First-principles data

Calculations on positive charge carriers (holes) in tetragonal barium gold selenide (BaAu2Se2) in #141 with r²SCAN + SOC yield a Seebeck coefficient at 600 K and a carrier concentration of 1e+18 cm⁻³ of 653 μV K⁻¹, a Seebeck coefficient at 600 K and a carrier concentration of 1e+19 cm⁻³ of 455 μV K⁻¹, a Seebeck coefficient at 600 K and a carrier concentration of 1e+20 cm⁻³ of 261 μV K⁻¹ and a Seebeck coefficient at 600 K and a carrier concentration of 1e+21 cm⁻³ of 90 μV K⁻¹.

With r²SCAN + SOC, we obtain for positive charge carriers (holes) in monoclinic As2MgO8Zn2 in #14 a Seebeck coefficient at 600 K and a carrier concentration of 1e+18 cm⁻³ of 803 μV K⁻¹, a Seebeck coefficient at 600 K and a carrier concentration of 1e+19 cm⁻³ of 604 μV K⁻¹, a Seebeck coefficient at 600 K and a carrier concentration of 1e+20 cm⁻³ of 406 μV K⁻¹ and a Seebeck coefficient at 600 K and a carrier concentration of 1e+21 cm⁻³ of 206 μV K⁻¹.

Calculations on n-type carriers in orthorhombic HgNaO4P in #63 with r²SCAN + SOC yield a Seebeck coefficient at 600 K and a carrier concentration of 1e+18 cm⁻³ of -479 μV K⁻¹, a Seebeck coefficient at 600 K and a carrier concentration of 1e+19 cm⁻³ of -284 μV K⁻¹ and a Seebeck coefficient at 600 K and a carrier concentration of 1e+20 cm⁻³ of -114 μV K⁻¹.

Calculations on n-type carriers in rhombohedral barium strontium oxide (BaSrO2) in #166 with HSE06 + SOC yield a Seebeck coefficient at 600 K and a carrier concentration of 1e+18 cm⁻³ of -606 μV K⁻¹, a Seebeck coefficient at 600 K and a carrier concentration of 1e+19 cm⁻³ of -409 μV K⁻¹, a Seebeck coefficient at 600 K and a carrier concentration of 1e+20 cm⁻³ of -218 μV K⁻¹ and a Seebeck coefficient at 600 K and a carrier concentration of 1e+21 cm⁻³ of -71 μV K⁻¹.

Calculations on n-type carriers in trigonal lithium neodymium antimonide (Li3NdSb2) in #164 with r²SCAN + SOC (remark: The undoped crystal's own electrons and holes change the coefficient by 10 μV/K or more up to 10²⁰ per cm³ at 300 K, up to 10²⁰ at 600 K and up to 10²⁰ at 900 K, and the second set's often at heavier doping and lower temperature too. Those values hang on the overlap, and on giving electrons and holes the same relaxation time. r2SCAN can close a real gap. In the DFT code and without spin-orbit coupling, HSE06 gives these bands a gap of 0.07 eV) yield a Seebeck coefficient at 600 K and a carrier concentration of 1e+18 cm⁻³ of -37 μV K⁻¹, a Seebeck coefficient at 600 K and a carrier concentration of 1e+19 cm⁻³ of -45 μV K⁻¹, a Seebeck coefficient at 600 K and a carrier concentration of 1e+20 cm⁻³ of -92 μV K⁻¹ and a Seebeck coefficient at 600 K and a carrier concentration of 1e+21 cm⁻³ of -72 μV K⁻¹.

Calculations on n-type carriers in monoclinic AsSi with HSE06 + SOC yield a Seebeck coefficient at 600 K and a carrier concentration of 1e+18 cm⁻³ of -630 μV K⁻¹, a Seebeck coefficient at 600 K and a carrier concentration of 1e+19 cm⁻³ of -433 μV K⁻¹, a Seebeck coefficient at 600 K and a carrier concentration of 1e+20 cm⁻³ of -251 μV K⁻¹ and a Seebeck coefficient at 600 K and a carrier concentration of 1e+21 cm⁻³ of -109 μV K⁻¹.

With r²SCAN + SOC, we obtain for positive charge carriers (holes) in monoclinic calcium zinc arsenide (Ca2Zn2As3) in #12 (remark: The undoped crystal's own electrons and holes change the coefficient by 10 μV/K or more up to 10¹⁸ per cm³ at 600 K and up to 10¹⁹ at 900 K, and the second set's often at heavier doping and lower temperature too. Those values hang on the gap, and on giving electrons and holes the same relaxation time. r2SCAN usually makes a gap too narrow. HSE06 gives these bands a gap of 0.80 eV) a Seebeck coefficient at 600 K and a carrier concentration of 1e+18 cm⁻³ of 358 μV K⁻¹, a Seebeck coefficient at 600 K and a carrier concentration of 1e+19 cm⁻³ of 354 μV K⁻¹, a Seebeck coefficient at 600 K and a carrier concentration of 1e+20 cm⁻³ of 164 μV K⁻¹ and a Seebeck coefficient at 600 K and a carrier concentration of 1e+21 cm⁻³ of 27 μV K⁻¹.

With HSE06 + SOC, we obtain for n-type carriers in rhombohedral zinc platinum fluoride (ZnPtF6) in #148 a Seebeck coefficient at 600 K and a carrier concentration of 1e+18 cm⁻³ of -780 μV K⁻¹, a Seebeck coefficient at 600 K and a carrier concentration of 1e+19 cm⁻³ of -582 μV K⁻¹, a Seebeck coefficient at 600 K and a carrier concentration of 1e+20 cm⁻³ of -384 μV K⁻¹ and a Seebeck coefficient at 600 K and a carrier concentration of 1e+21 cm⁻³ of -191 μV K⁻¹.

With HSE06 + SOC, we obtain for n-type carriers in monoclinic strontium bismuth oxide (Sr4Bi2O) in #11 a Seebeck coefficient at 600 K and a carrier concentration of 1e+18 cm⁻³ of -153 μV K⁻¹, a Seebeck coefficient at 600 K and a carrier concentration of 1e+19 cm⁻³ of -119 μV K⁻¹ and a Seebeck coefficient at 600 K and a carrier concentration of 1e+20 cm⁻³ of -59 μV K⁻¹.

With HSE06, we obtain for positive charge carriers (holes) in orthorhombic ClErS in #59 a Seebeck coefficient at 600 K and a carrier concentration of 1e+18 cm⁻³ of 653 μV K⁻¹, a Seebeck coefficient at 600 K and a carrier concentration of 1e+19 cm⁻³ of 455 μV K⁻¹, a Seebeck coefficient at 600 K and a carrier concentration of 1e+20 cm⁻³ of 260 μV K⁻¹ and a Seebeck coefficient at 600 K and a carrier concentration of 1e+21 cm⁻³ of 87 μV K⁻¹.

Calculations on positive charge carriers (holes) in rhombohedral zirconium tin oxide (ZrSnO3) in #148 with r²SCAN + SOC yield a Seebeck coefficient at 600 K and a carrier concentration of 1e+18 cm⁻³ of 520 μV K⁻¹, a Seebeck coefficient at 600 K and a carrier concentration of 1e+19 cm⁻³ of 324 μV K⁻¹, a Seebeck coefficient at 600 K and a carrier concentration of 1e+20 cm⁻³ of 145 μV K⁻¹ and a Seebeck coefficient at 600 K and a carrier concentration of 1e+21 cm⁻³ of 38 μV K⁻¹.

With HSE06, we obtain for n-type carriers in tetragonal Bi2IO4Sm in #123 a Seebeck coefficient at 600 K and a carrier concentration of 1e+18 cm⁻³ of -409 μV K⁻¹, a Seebeck coefficient at 600 K and a carrier concentration of 1e+19 cm⁻³ of -218 μV K⁻¹ and a Seebeck coefficient at 600 K and a carrier concentration of 1e+20 cm⁻³ of -75 μV K⁻¹.

With r²SCAN + SOC, we obtain for n-type carriers in monoclinic Sr3Sc2Bi4 intermetallic in #12 (remark: The undoped crystal's own electrons and holes change the coefficient by 10 μV/K or more up to 10¹⁹ per cm³ at 300 K, up to 10²⁰ at 600 K and up to 10²¹ at 900 K, and the second set's often at heavier doping and lower temperature too. Those values, of which some even have their sign reversed, hang on the gap, and on giving electrons and holes the same relaxation time. r2SCAN usually makes a gap too narrow. HSE06 gives these bands a gap of 0.49 eV) a Seebeck coefficient at 600 K and a carrier concentration of 1e+18 cm⁻³ of 142 μV K⁻¹, a Seebeck coefficient at 600 K and a carrier concentration of 1e+19 cm⁻³ of 110 μV K⁻¹, a Seebeck coefficient at 600 K and a carrier concentration of 1e+20 cm⁻³ of -174 μV K⁻¹ and a Seebeck coefficient at 600 K and a carrier concentration of 1e+21 cm⁻³ of -145 μV K⁻¹.

Calculations on positive charge carriers (holes) in kalicinite (KHCO3) with HSE06 + SOC (remark: The holes are so heavy that they may hop rather than move in bands, which the calculation assumes) yield a Seebeck coefficient at 600 K and a carrier concentration of 1e+18 cm⁻³ of 778 μV K⁻¹, a Seebeck coefficient at 600 K and a carrier concentration of 1e+19 cm⁻³ of 579 μV K⁻¹, a Seebeck coefficient at 600 K and a carrier concentration of 1e+20 cm⁻³ of 381 μV K⁻¹ and a Seebeck coefficient at 600 K and a carrier concentration of 1e+21 cm⁻³ of 183 μV K⁻¹.

Calculations on n-type carriers in pyrochlore-type La2O7Zr2 with HSE06 + SOC yield a Seebeck coefficient at 600 K and a carrier concentration of 1e+18 cm⁻³ of -578 μV K⁻¹, a Seebeck coefficient at 600 K and a carrier concentration of 1e+19 cm⁻³ of -381 μV K⁻¹, a Seebeck coefficient at 600 K and a carrier concentration of 1e+20 cm⁻³ of -196 μV K⁻¹ and a Seebeck coefficient at 600 K and a carrier concentration of 1e+21 cm⁻³ of -71 μV K⁻¹.

Calculations on holes in SrO2 in C2/c with HSE06 + SOC yield a Seebeck coefficient at 600 K and a carrier concentration of 1e+18 cm⁻³ of 853 μV K⁻¹, a Seebeck coefficient at 600 K and a carrier concentration of 1e+19 cm⁻³ of 655 μV K⁻¹, a Seebeck coefficient at 600 K and a carrier concentration of 1e+20 cm⁻³ of 457 μV K⁻¹ and a Seebeck coefficient at 600 K and a carrier concentration of 1e+21 cm⁻³ of 262 μV K⁻¹.

With r²SCAN + SOC, we obtain for holes in Ce(AsO4)F in Pnma a Seebeck coefficient at 600 K and a carrier concentration of 1e+18 cm⁻³ of 739 μV K⁻¹, a Seebeck coefficient at 600 K and a carrier concentration of 1e+19 cm⁻³ of 540 μV K⁻¹, a Seebeck coefficient at 600 K and a carrier concentration of 1e+20 cm⁻³ of 344 μV K⁻¹ and a Seebeck coefficient at 600 K and a carrier concentration of 1e+21 cm⁻³ of 161 μV K⁻¹.

With r²SCAN + SOC, we obtain for positive charge carriers (holes) in monoclinic bismuth ruthenium telluride (BiRuTe) in #14 (remark: The undoped crystal's own electrons and holes change the coefficient by 10 μV/K or more up to 10¹⁹ per cm³ at 600 K and up to 10²⁰ at 900 K, and the second set's often at heavier doping and lower temperature too. Those values, of which some even have their sign reversed, hang on the gap, and on giving electrons and holes the same relaxation time. r2SCAN usually makes a gap too narrow. HSE06 gives these bands a gap of 0.76 eV) a Seebeck coefficient at 600 K and a carrier concentration of 1e+18 cm⁻³ of 70 μV K⁻¹, a Seebeck coefficient at 600 K and a carrier concentration of 1e+19 cm⁻³ of 383 μV K⁻¹, a Seebeck coefficient at 600 K and a carrier concentration of 1e+20 cm⁻³ of 247 μV K⁻¹ and a Seebeck coefficient at 600 K and a carrier concentration of 1e+21 cm⁻³ of 111 μV K⁻¹.

Calculations on positive charge carriers (holes) in monoclinic PbC10N2H8Br2 in #12 with HSE06 + SOC yield a Seebeck coefficient at 600 K and a carrier concentration of 1e+18 cm⁻³ of 737 μV K⁻¹, a Seebeck coefficient at 600 K and a carrier concentration of 1e+19 cm⁻³ of 538 μV K⁻¹, a Seebeck coefficient at 600 K and a carrier concentration of 1e+20 cm⁻³ of 340 μV K⁻¹ and a Seebeck coefficient at 600 K and a carrier concentration of 1e+21 cm⁻³ of 137 μV K⁻¹.

With HSE06 + SOC, we obtain for positive charge carriers (holes) in orthorhombic strontium gallium nitride (Sr3Ga2N4) in #52 a Seebeck coefficient at 600 K and a carrier concentration of 1e+18 cm⁻³ of 806 μV K⁻¹, a Seebeck coefficient at 600 K and a carrier concentration of 1e+19 cm⁻³ of 608 μV K⁻¹, a Seebeck coefficient at 600 K and a carrier concentration of 1e+20 cm⁻³ of 409 μV K⁻¹ and a Seebeck coefficient at 600 K and a carrier concentration of 1e+21 cm⁻³ of 211 μV K⁻¹.

With HSE06 + SOC, we obtain for electrons in elpasolite Cs2LiYCl6 in Fm-3m a Seebeck coefficient at 600 K and a carrier concentration of 1e+18 cm⁻³ of -739 μV K⁻¹, a Seebeck coefficient at 600 K and a carrier concentration of 1e+19 cm⁻³ of -540 μV K⁻¹, a Seebeck coefficient at 600 K and a carrier concentration of 1e+20 cm⁻³ of -344 μV K⁻¹ and a Seebeck coefficient at 600 K and a carrier concentration of 1e+21 cm⁻³ of -162 μV K⁻¹.

With r²SCAN + SOC, we obtain for holes in ZrS2 in R-3m (remark: The undoped crystal's own electrons and holes change the coefficient by 10 μV/K or more up to 10¹⁸ per cm³ at 900 K, and the second set's often at heavier doping and lower temperature too. Those values hang on the gap, and on giving electrons and holes the same relaxation time. r2SCAN usually makes a gap too narrow. HSE06 gives these bands a gap of 1.62 eV) a Seebeck coefficient at 600 K and a carrier concentration of 1e+18 cm⁻³ of 660 μV K⁻¹, a Seebeck coefficient at 600 K and a carrier concentration of 1e+19 cm⁻³ of 462 μV K⁻¹, a Seebeck coefficient at 600 K and a carrier concentration of 1e+20 cm⁻³ of 265 μV K⁻¹ and a Seebeck coefficient at 600 K and a carrier concentration of 1e+21 cm⁻³ of 97 μV K⁻¹.

Calculations on n-type carriers in rhombohedral rubidium samarium sulfide (RbSmS2) in #166 with HSE06 yield a Seebeck coefficient at 600 K and a carrier concentration of 1e+18 cm⁻³ of -621 μV K⁻¹, a Seebeck coefficient at 600 K and a carrier concentration of 1e+19 cm⁻³ of -423 μV K⁻¹, a Seebeck coefficient at 600 K and a carrier concentration of 1e+20 cm⁻³ of -231 μV K⁻¹ and a Seebeck coefficient at 600 K and a carrier concentration of 1e+21 cm⁻³ of -80 μV K⁻¹.

With r²SCAN + SOC, we obtain for positive charge carriers (holes) in orthorhombic strontium calcium phosphide (Sr2CaP4) in #43 (remark: The undoped crystal's own electrons and holes change the coefficient by 10 μV/K or more up to 10¹⁸ per cm³ at 900 K, and the second set's often at heavier doping and lower temperature too. Those values hang on the gap, and on giving electrons and holes the same relaxation time. r2SCAN usually makes a gap too narrow. HSE06 gives these bands a gap of 1.50 eV) a Seebeck coefficient at 600 K and a carrier concentration of 1e+18 cm⁻³ of 735 μV K⁻¹, a Seebeck coefficient at 600 K and a carrier concentration of 1e+19 cm⁻³ of 536 μV K⁻¹, a Seebeck coefficient at 600 K and a carrier concentration of 1e+20 cm⁻³ of 338 μV K⁻¹ and a Seebeck coefficient at 600 K and a carrier concentration of 1e+21 cm⁻³ of 144 μV K⁻¹.

With r²SCAN + SOC, we obtain for positive charge carriers (holes) in monoclinic thorium tantalum oxide (ThTa2O7) in #12 a Seebeck coefficient at 600 K and a carrier concentration of 1e+18 cm⁻³ of 714 μV K⁻¹, a Seebeck coefficient at 600 K and a carrier concentration of 1e+19 cm⁻³ of 516 μV K⁻¹, a Seebeck coefficient at 600 K and a carrier concentration of 1e+20 cm⁻³ of 318 μV K⁻¹ and a Seebeck coefficient at 600 K and a carrier concentration of 1e+21 cm⁻³ of 128 μV K⁻¹.

With r²SCAN + SOC, we obtain for n-type carriers in rhombohedral indium gallium oxide (InGaO3) in #148 a Seebeck coefficient at 600 K and a carrier concentration of 1e+18 cm⁻³ of -388 μV K⁻¹, a Seebeck coefficient at 600 K and a carrier concentration of 1e+19 cm⁻³ of -199 μV K⁻¹ and a Seebeck coefficient at 600 K and a carrier concentration of 1e+20 cm⁻³ of -64 μV K⁻¹.

Calculations on positive charge carriers (holes) in monoclinic AgC5O3NH4S in #5 with HSE06 + SOC (remark: The holes are so heavy that they may hop rather than move in bands, which the calculation assumes) yield a Seebeck coefficient at 600 K and a carrier concentration of 1e+18 cm⁻³ of 775 μV K⁻¹, a Seebeck coefficient at 600 K and a carrier concentration of 1e+19 cm⁻³ of 577 μV K⁻¹, a Seebeck coefficient at 600 K and a carrier concentration of 1e+20 cm⁻³ of 378 μV K⁻¹ and a Seebeck coefficient at 600 K and a carrier concentration of 1e+21 cm⁻³ of 180 μV K⁻¹.

With r²SCAN + SOC, we obtain for positive charge carriers (holes) in monoclinic lithium niobium oxide (LiNb3O8) in #15 a Seebeck coefficient at 600 K and a carrier concentration of 1e+18 cm⁻³ of 787 μV K⁻¹, a Seebeck coefficient at 600 K and a carrier concentration of 1e+19 cm⁻³ of 589 μV K⁻¹, a Seebeck coefficient at 600 K and a carrier concentration of 1e+20 cm⁻³ of 392 μV K⁻¹ and a Seebeck coefficient at 600 K and a carrier concentration of 1e+21 cm⁻³ of 204 μV K⁻¹.

With r²SCAN + SOC, we obtain for n-type carriers in triclinic Al2BaO14P4 in #2 a Seebeck coefficient at 600 K and a carrier concentration of 1e+18 cm⁻³ of -529 μV K⁻¹, a Seebeck coefficient at 600 K and a carrier concentration of 1e+19 cm⁻³ of -332 μV K⁻¹, a Seebeck coefficient at 600 K and a carrier concentration of 1e+20 cm⁻³ of -151 μV K⁻¹ and a Seebeck coefficient at 600 K and a carrier concentration of 1e+21 cm⁻³ of -31 μV K⁻¹.

Calculations on positive charge carriers (holes) in monoclinic GeO6Si2 in #15 with HSE06 + SOC yield a Seebeck coefficient at 600 K and a carrier concentration of 1e+18 cm⁻³ of 750 μV K⁻¹, a Seebeck coefficient at 600 K and a carrier concentration of 1e+19 cm⁻³ of 552 μV K⁻¹, a Seebeck coefficient at 600 K and a carrier concentration of 1e+20 cm⁻³ of 356 μV K⁻¹ and a Seebeck coefficient at 600 K and a carrier concentration of 1e+21 cm⁻³ of 175 μV K⁻¹.

With r²SCAN + SOC, we obtain for n-type carriers in orthorhombic BaO6Si2Sn in #63 a Seebeck coefficient at 600 K and a carrier concentration of 1e+18 cm⁻³ of -625 μV K⁻¹, a Seebeck coefficient at 600 K and a carrier concentration of 1e+19 cm⁻³ of -427 μV K⁻¹, a Seebeck coefficient at 600 K and a carrier concentration of 1e+20 cm⁻³ of -236 μV K⁻¹ and a Seebeck coefficient at 600 K and a carrier concentration of 1e+21 cm⁻³ of -86 μV K⁻¹.

Calculations on holes in RbSb4F13 in I4/m with r²SCAN + SOC (remark: The holes are so heavy that they may hop rather than move in bands, which the calculation assumes) yield a Seebeck coefficient at 600 K and a carrier concentration of 1e+18 cm⁻³ of 813 μV K⁻¹, a Seebeck coefficient at 600 K and a carrier concentration of 1e+19 cm⁻³ of 615 μV K⁻¹, a Seebeck coefficient at 600 K and a carrier concentration of 1e+20 cm⁻³ of 417 μV K⁻¹ and a Seebeck coefficient at 600 K and a carrier concentration of 1e+21 cm⁻³ of 220 μV K⁻¹.